{"formula": "first transition state in the aqueous cleavage of the Si-C bond of SiF3-CH3 (a cluster model of a low-k organosilicate) by water", "case": "1 further explicit water, in pure water, associative path; at this point: 2 Si-O bonds form", "xc": "ωB97M-V/SMD//B3LYP-D4", "WBI of the Si–C bond to the leaving group": 0.81, "IAO partial charge of the central Si [e]": 1.90, "leaving-carbon IAO charge [e]": -0.92}
{"formula": "scission of the Si-N bond of Si(NHSiH3)(OH)2-NHSiH3 (a Si3N4 model cluster) by OH⁻ in aqueous solution", "case": "3 additional explicit water molecules, 1 M etchant, associative pathway, not the lowest path found", "xc": "r2SCAN-D4/SMD//B3LYP-D4", "remark": "this method missed its lab check; ωB97M-V's Si-N barriers are far below those from measured etch rates", "ΔG‡ at 25 °C (maximum rise in G from the reactants or any prior minimum) [kJ mol⁻¹]": 64.8}
{"formula": "tin–mercury neutral-atom pair in isolation", "case": "lowest-energy spin-unrestricted solution found", "xc": "scalar-relativistic LDA", "remark": "unlike r2SCAN's", "twice the total spin projection (2S_z) at 0.4 Å": 0.00}
{"formula": "electron-impact cracking of C2F5CN gas to CF2CF2CN⁺ + F + 2e⁻", "case": "parent molecule: pentafluoropropionitrile", "xc": "ωB97M-V//ωB97X-D3(BJ)", "thermochemical onset at 0 K [eV]": 14.66}